OH-terminated amorphous SiO2 (4.1 OH nm⁻²), reaction O-H* + Si2H6 → O-SiH2(SiH3)* + H2 (first ligand exchange), 1.45 nm² surface cell by HSE06-D3(BJ)//r²SCAN+rVV10 with a CCSD(T) cluster correction (remark: r2SCAN+rVV10 missed its lab check on barriers; one patch of a glass that a learned potential made) → E_act (adsorbed reactants → TS) 1.90 eV, transition-state energy relative to the separated reactants 1.28 eV, reverse energy barrier from the product state before desorption 2.43 eV, overall ΔE‡ including the desorption step (greatest rise from any state to any that follows it) 1.90 eV